Calculated properties

amorphous In-Ga-Zn oxide (In:Ga:Zn = 1:4:1), In atom (bonded to 6 O at 2.14 to 2.24 Å), defect-free, quenched sample 8 by HSE06 on r2SCAN geometries (remark: such values missed their lab check, which had only other elements; a learned potential made the glass) -> nuclear quadrupole interaction constant C_Q(¹¹⁵In) -127 MHz
Hf2Si [I4/mcm], interstitial N next to a vacancy of Hf by r2SCAN + defect scattering theory (remark: not checked against measurements) -> isotropic average of the dilute-limit defect resistivity per at.% 80.2 μΩ cm per at.%, dilute-limit defect resistivity per at.% for current along a 105 μΩ cm per at.%, out-of-plane (c-axis) residual resistivity per at.%, dilute limit 31.2 μΩ cm per at.%
VN [P-6m2, no. 187], point defect Na_V by RPBE on r2SCAN geometries (remark: not checked against measurements; a structure wasn't relaxed in its final electronic state) -> solution energy of Na relative to bulk Na and bulk V 5.14 eV
alpha-Al2O3 [R-3c], F on O's site next to a vacancy of O, net spin 1 μB at charge +2 and 0 μB at charge +1 by hybrid DFT (HSE06) (remark: the pair isn't bound at some charges) -> trap level Et − Ev (1+/2+) 3.62 eV, trap depth Ec − Et (1+/2+) 4.50 eV
ZrSiO4 (amorphous), one Kr atom, deepest energy well in a single cell, centered 2.75 Å from the closest atom of the undisturbed matrix, with a closest contact of 2.93 Å between Kr and O by rev-vdW-DF2 on r2SCAN+rVV10 geometries (remark: not checked against measurements; a learned potential made the glass) -> gas insertion energy E_ins (w.r.t. the free gas, negative for binding) 0.10 eV
4H-SiC [P63mc], N on C's site next to interstitial N, in its lowest form at each charge by DD-r2SCAN (remark: the pair may not be bound; not checked against measurements) -> trap level Et − Ev (1+/2+) 0.41 eV, pressure coefficient of the (+2/+1) charge transition level with respect to the valence band edge 4 meV/GPa, pressure derivative of the (+2/+1) level depth below the conduction-band minimum -1 meV/GPa
alpha-quartz SiO2 [P3221], Al on Si's site next to Zr on Si's site, net spin 2 μB at charge +1 and 1 μB at charge 0, in a metastable form at charge 0 by hybrid DFT (HSE06) (remark: it has rearranged away from the named sites; the same atoms are lower as another defect; such values missed their lab check) -> energy released on relaxing charge state 0 from the equilibrium geometry of charge state +1 to its own 2.83 eV
gas-phase dissociation Hf(NMe2)3(OAc)⁺ → Hf(NMe2)3 + OAc⁺ (rearranged) by ωB97M-V//ωB97X-D3(BJ) (remark: not checked against measurements) -> ΔE_diss(0 K) 6.82 eV
I-substituted ZnSe (F-43m, Se-site dopant fraction 6.25%, dopant concentration 1.4×10²¹ cm⁻³), periodic dopants in charge state q = 0, undoped lattice parameters from r2SCAN, w/o SOC by LAK on r2SCAN geometries (remark: not checked against measurements) -> rms electron–impurity matrix element times supercell volume at momentum transfer 1.11 Å⁻¹, 1.25 eV from the band edge 28 eV Å³
In-Ga-Zn oxide (amorphous, 2:1:3 metal atomic ratio), O atom (bonded to 1 In and 2 Zn; 3.48 Å from the defect) at an O vacancy holding one H (charge +1; as H on metal; the missing O was bonded to 3 In; nearest metals In at 2.1 Å, In at 2.2 Å, In at 2.6 Å, Ga at 2.7 Å and Ga at 3.2 Å) by DFT (r2SCAN) (remark: such values missed their lab check; a learned potential made the glass) -> NQCC C_Q for ¹⁷O 3.87 MHz, quadrupolar asymmetry parameter ηQ 0.53
monoclinic ZrO2 [P21/c, no. 14], (F_O + Sc_Zr) complex, charge 0, on the O site with 3 Zr at 2.05 to 2.16 Å, atom: F with 2 Zr at 2.16 to 2.28 Å, 1 Sc at 2.18 Å and 4 O at 2.53 to 2.77 Å, part of the defect by DFT (r2SCAN) -> F Bader charge q (ground state) -0.80 e
β-Ga2O3, (C_O + Ti_Ga) complex, charge 0, spin 1/2, on the Ga site with 6 O at a mean 2.00 Å and the O site with 3 Ga at a mean 1.87 Å, about Cs symmetry, nucleus: O with 3 Ga at 1.84 to 1.95 Å, 2.68 Å from the atom with the most spin by r2SCAN on HSE06 geometries (remark: this charge is never the stable one) -> ¹⁷O quadrupole coupling constant 5.89 MHz, integrated spin magnetization in the atom's Voronoi volume 0.051 electrons
the reactant complex of the gas-phase protolysis YCl3 + (CH3)3CNH2 → Y((CH3)3CNH)Cl2 + HCl, singlet by PBE0-D3(BJ)//ωB97X-D3(BJ) (remark: not checked against measurements) -> enthalpy minus the summed enthalpies of the isolated reactants, all at 298 K -165.2 kJ/mol
bare Co(0001), C atom (in CH3; bonded to 3 H, and to 3 Co of the surface) of the adsorbed product of the step OMe* → O* + CH3* (earlier: OMe is adsorbed alone), coverage 1.19 per nm² by RPBE ΔSCF on r2SCAN+rVV10 geometries (remark: the product may have lower forms) -> C 1s BE (vs. EF, one-point calibration to experiment) 283.70 eV
SiO2/Si(110), Si atom (bonded to 3 Si at 2.33 to 2.36 Å; 2.2 Å from the defect's centre; 2.9 Å into the Si from the interface) at a Si vacancy (charge -1; spin moment 1 μB; 2.9 Å into the Si from the interface) in a stack by PBEsol ΔSCF on HSE06 geometries (remark: atoms' shifts narrowly missed their lab check; one small model of the interface; the frozen core made Si's shifts 12% too large in test molecules) -> initial-state Si 2p binding energy shift relative to the same atom in the defect-free structure -0.48 eV, ΔEB^final(Si 2p), screening term only, vs. the same atom without the defect -0.40 eV
InP (F-43m) with Hg on 6.25% of the In sites (1.2×10²¹ cm⁻³), periodic array of neutral dopants, at the undoped r2SCAN+rVV10 lattice, no spin-orbit coupling by LAK on r2SCAN geometries (remark: the same calculation in HSE06 missed its lab check) -> calculated hole-induced band gap change in the pristine host (jellium model, equal carrier density) 0.018 eV, optical bandgap increase of the undoped host with as many holes in a homogeneous neutralizing background 0.477 eV, optical mass m_opt with the acceptors replaced by host atoms and jellium at the same hole count 0.581 m_0, unscreened free-carrier plasma energy of the dopant-free host under p-type jellium doping to the same carrier concentration 1.71 eV